Computed values

Task: estimate the TPSS result for delta-LiAlO₂.
Answer: average electron effective mass 0.43 m₀

Task: estimate the GLLB-SC result for PbSi5N8 in F-43m.
Answer: average electron effective mass 0.24 m₀